First-principles data

When FeCoPd (P3m1) is calculated with RPBE (remark: doubtful: it includes the strain energy of another functional's geometry), the ΔEf is 0.10 eV/atom.

When N8Nb2Ti3W3 (P3m1, no. 156) (+3% biaxial strain in the (0001) plane) is calculated with PET-OMAD-S (machine-learned potential), the strain energy per atom is 31.30 meV atom⁻¹ and the half-trace of the in-plane stress tensor (compression negative) is 16.03 GPa.

When a sheet of GeSb2SeTe3 is calculated with rev-vdW-DF2 (remark: doubtful), the electron affinity (EA) is 5.30 eV.

When MnRh (Pm-3m, no. 221) is calculated with DFT-PBEsol, the D(E) averaged from about 0.2 eV below to about 0.2 eV above EF is 0.768 states/eV per atom, the average electron speed at the Fermi level is 4.100 10⁵ m/s, the spin polarization around the Fermi energy is 76.08 %, the polycrystalline shear modulus in the Voigt-Reuss-Hill approximation is 95.93 GPa, the isotropic Young's modulus in the Voigt–Reuss–Hill (VRH) scheme is 249.3 GPa and the C11 is 296.3 GPa.

We ran DFT-PBEsol on Cu2PBr (R3m) and found that its computed electronic band gap is 0.00 eV.

We ran DFT-PBEsol on YAl4BN6 (P3m1) (remark: doubtful) and found that its electron effective mass m* is 1.52 m0.

When KNaFeF4 (Amm2) is calculated with DFT-PBEsol (remark: doubtful), the maximum local spin moment is 3.235 μB.

We ran DFT-PBEsol on Fe2P (P-62m) (spins ferromagnetic) and found that its ΔEf is -0.56 eV/atom. In experiments on Fe2P (P-62m), the formation enthalpy is -161 kJ/mol (298 K).